Mo [Im-3m], Ca on Mo's site by r²SCAN (remark: not checked against measurements) → Ca defect formation energy (reference: elemental bulk Ca) 2.82 eV
zinc-blende gallium monophosphide [F-43m], Ir(Ga) defect, net spin 1 μB at charge +1 and 0 μB at charge 0 by HISS (remark: the spin is unsure; a lower electronic state was found; other motions may carry the capture; such barriers missed their lab check, and real ones can be far lower) → Marcus barrier height for electron trapping at the defect with charge +1 2.13 eV
H-covered Ge(110) surface, apart from the reacting sites, reaction Ga(CH3)2* + H* → GaCH3* + CH4(g) (elimination from an adsorbed fragment; the group's CH3 leaves with the other site's H) at two bonded surface atoms (Ge-Ga(CH3)2 and Ge-H), 1.36 nm² cell by RPBE//r²SCAN+rVV10 (remark: not checked against measurements) → ΔE to the non-interacting products (reaction energy) -0.01 eV, reaction energy to the adsorbed products, before desorption 0.09 eV, E_des of the gaseous product -0.10 eV
monoclinic hafnium(IV) oxide [P21/c], (Sc(Hf) + Cu(i)) complex, charge -1, spin 1/2, about C1 symmetry, nucleus: O with 1 Cu at 1.94 Å, 2 Hf at 2.09 to 2.13 Å and 1 Sc at 2.14 Å, 1.94 Å from the atom with the most spin by r²SCAN on HSE06 geometries (remark: this charge is never the stable one) → CQ(¹⁷O) -2.39 MHz, integrated spin magnetization in the atom's Voronoi volume 0.069 electrons
4H-carborundum, (As(Si) + Sc(Si)) complex, on the hexagonal site of Si and the quasi-cubic site of Si, net spin 1 μB at charge +1 and 0 μB at charge 0 by HSE06 (remark: such energies were too low in their lab check) → Eem for electron capture at q = +1 (vertical, if radiative) 2.49 eV, vertical photoionisation energy for hole release from charge state +1 0.65 eV
reaction Rh(EtCp)(CO)2* → Rh(cyclo[C(CHCH3)CHCHCHCH])(CO)2* + H* on Rh(111) precovered with 10.2 H per nm², 1.57 nm² cell by optB88-vdW//rev-vdW-DF2 (remark: the same calculation in rev-vdW-DF2 missed its lab check on clean surfaces' barriers) → activation energy from the adsorbed reactant 0.64 eV, transition-state energy referenced to the vapour-phase reactant -2.50 eV, transition-state energy relative to that on the clean surface, both referenced to the gas phase 0.30 eV
unbroken Si-O bond near the HfO2-on-Si(001) interface, 0.1 Å into the Si from interface 2, the lower (001) face of Si against HfO2, total charge 0, reaction: Si-O + H2 → Si-H + H-O by r²SCAN+rVV10 + transition-state theory with a kT/h prefactor (remark: one path at one site in one model; the products have a lower arrangement; not checked against measurements) → log10 of the backward rate constant in s⁻¹, including ZPE correction, at 125 °C 6.0, log10 of the backward rate constant in s⁻¹, including ZPE correction, at 400 °C 9.0
oxygen-vacancy–nitrogen complex near the interface of an amorphous HfO2 film on amorphous In2O3, 2.0 Å into the amorphous HfO2 from interface 1 by TASK (remark: one site in one model; the defect moves or rebonds away from this site; includes a wider rearrangement of the stack; the same calculation in HSE06 missed its lab check) → ε(+4/+1) − E_VBM, a-In2O3 1.24 eV
shorted metal-ferroelectric-metal structure of Pca2_1 ZrO2(001) with Rh(111) as top and bottom electrodes, 8 cation planes thick, fcc Rh strained to fit the film, abrupt single-domain model, polarization counted from cubic fluorite by PBEsol with a finer k-mesh on r²SCAN+rVV10 geometries (remark: the same calculation in HSE06 missed its lab check) → φBp at the interface where P points from the film into the electrode 1.55 eV
amorphous mixed oxide of indium, gallium and zinc in the atomic proportions 4:1:1, H atom (neighbours Zn at 1.64 Å (which has 3 O), In at 1.95 Å (5 O); nearest O at 2.35 and 2.77 Å) at an O vacancy with one H 2.6 Å away (charge -1; as H on metal; the missing O was bonded to 3 In and 1 Zn; the metals nearest to the vacant site are Ga at 1.7 Å, In at 1.7 Å, In at 2.5 Å, In at 2.9 Å and Zn at 3.2 Å) by r²SCAN (remark: such values missed their lab check, which had only other elements; a learned potential made the glass; metals trap two of the electrons, and in HSE06 such forms are almost never as stable as charge +1) → quadrupolar coupling C_Q(²H) 0.068 MHz, quadrupolar asymmetry parameter ηQ 0.18
amorphous mixed oxide of indium, gallium and zinc in the atomic proportions 1:1:2, Ga atom (bonded to 4 O; 3.55 Å from the defect) at an O vacancy (charge +2; the missing O was bonded to 1 In and 2 Zn; nearest metals Zn at 2.0 Å, Zn at 2.4 Å, In at 2.7 Å, Ga at 3.1 Å and Ga at 3.5 Å) by r²SCAN (remark: such values missed their lab check; a learned potential made the glass) → nuclear quadrupole coupling constant C_Q of ⁷¹Ga -8.3 MHz, quadrupolar asymmetry parameter ηQ 0.68
zirconium disilicide [Cmcm], Cl(i) migration, at rest Cl takes a site of Si and pushes that atom out, in the fastest direction, along [100] by RPBE + harmonic transition-state theory on rescaled r²SCAN geometries and vibrations (remark: not checked against measurements; one saddle of the network is mostly a move of host atoms, with an assumed prefactor; most of the impurity would be trapped at vacancies, so a measured diffusivity would be lower; reaching this path from the most stable site may cost more) → log₁₀ D (D in m²/s) at 100 °C -21.9, log₁₀ D (D in m²/s) at 400 °C -15.3, log₁₀ D (D in m²/s) at 800 °C -12.2, Arrhenius activation energy Ea of diffusion at 400 °C 1.10 eV, log₁₀[D₀/(m² s⁻¹)] at 400 °C -7.0